Calculated properties

Formula	System	Theory	Result
sphalerite-type Al$_{0.75}$Sc$_{0.25}$N with 8.33% Hf occupancy of the cation sites and 8.33% C occupancy of the anion sites	stress-free, one quasi-random Al32Sc12Hf4C4N44 cell	r2SCAN+rVV10	effective coordination number of Al 4.0; mean bond length of Al 1.924 Å; effective coordination number of Sc 4.0; mean bond length of Sc 2.076 Å; effective coordination number of Hf 4.0; mean bond length of Hf 2.064 Å
planar-constrained hexagonal h-Al$_{0.67}$Sc$_{0.33}$N with 16.7% of the cations replaced by La	clamped to the wurtzite phase's (0001) plane at -1% biaxial strain, one quasi-random Al24Sc16La8N48 cell	r2SCAN+rVV10	effective coordination number of Al 3.5; mean bond length of Al 1.869 Å; effective coordination number of Sc 4.1; mean bond length of Sc 2.084 Å; effective coordination number of La 3.9; mean bond length of La 2.328 Å
wurtzite AlN with 50% Lu on the cation sublattice	stress-free, one quasi-random Al24Lu24N48 cell	r2SCAN+rVV10	effective coordination number of Al 3.9; mean bond length of Al 1.922 Å; effective coordination number of Lu 4.1; mean bond length of Lu 2.187 Å; effective coordination number of N 3.5; mean bond length of N 2.012 Å
layered hexagonal (held flat) Al0.67Sc0.33N with Gd on 16.7% of the cation sites	stress-free, one quasi-random Al24Sc16Gd8N48 cell	r2SCAN+rVV10	effective coordination number of Al 4.0; mean bond length of Al 1.976 Å; effective coordination number of Sc 4.7; mean bond length of Sc 2.139 Å; effective coordination number of Gd 4.8; mean bond length of Gd 2.284 Å
wurtzite AlN with 4.17% B on the cation sublattice	(0001) film at +2% biaxial strain, one quasi-random Al46B2N48 cell	r2SCAN+rVV10	effective coordination number of Al 4.0; mean bond length of Al 1.905 Å; effective coordination number of B 3.9; mean bond length of B 1.680 Å; effective coordination number of N 3.9; mean bond length of N 1.888 Å
rock salt AlN with Sc on 58.3% of the cation sites	stress-free, one quasi-random Sc28Al20N48 cell	r2SCAN+rVV10	effective coordination number of Al 5.9; mean bond length of Al 2.106 Å; effective coordination number of Sc 5.9; mean bond length of Sc 2.193 Å; effective coordination number of N 5.8; mean bond length of N 2.153 Å
Mg/Hf co-substituted wurtzite AlN with cation-site fractions of 8.33% Mg and 8.33% Hf	(0001) film at -2% biaxial strain, one quasi-random Al40Mg4Hf4N48 cell	r2SCAN+rVV10	effective coordination number of Al 4.0; mean bond length of Al 1.878 Å; effective coordination number of Mg 4.0; mean bond length of Mg 2.029 Å; effective coordination number of Hf 4.0; mean bond length of Hf 2.021 Å
P21/c monoclinic phase of Hf$_{0.5}$Zr$_{0.5}$O$_2$ with Al dopants at 6.25% of cation sites and charge-neutralizing O vacancies at 1.56% of sites	clamped to the polar phase's (001) plane at +2% biaxial strain, in its own lowest orientation, one quasi-random Hf15Zr15Al2O63 cell	r2SCAN+rVV10	effective coordination number of Al 5.1; mean bond length of Al 1.918 Å; effective coordination number of Hf 6.5; mean bond length of Hf 2.121 Å; effective coordination number of Zr 6.5; mean bond length of Zr 2.128 Å